crystal; symmetry; system; functional; N(E) within ~0.4 eV of E_F [states/eV per atom]
NiPt3Si4; Pm; -; DFT-r2SCAN; 0.258
Ac (actinium); Fm3̄m; substitutional Cs (Cs_Ac), doped with 12.5% cesium; DFT-r2SCAN; 1.564
HfTi₂N₃; I4/mmm; neutral vacant Ti site (Va_Ti), 30 atoms per supercell; DFT-PBE; 0.288
Hf₂ZrTiNb₂N₆; C2; -; DFT (LDA); 0.358
Al₃GaAs₄; Pm3̄m; -; DFT-PBE; 0.422
VWCrN₃; P3m1; C replacing N (C_N) (next to 3 Cr and 3 W), doped with 16.7% carbon; r²SCAN+rVV10; 0.508
WN; P63mc; (10-10) surface, 7.5 Å film; DFT-PBE; 0.563
Hf₄ZrN₅; C2/m; H replacing N (H_N) (site 3 of 3), 1 of 15 replaced; DFT-PBEsol; 0.303